DFT results

Within PBEsol, Cu4In2SnSb [Pm] is found to have a mean separation ⟨d⟩ between tin and its 7 closest neighbors of 2.788 Å and a mean separation ⟨d⟩ between antimony and its 7 closest neighbors of 2.778 Å.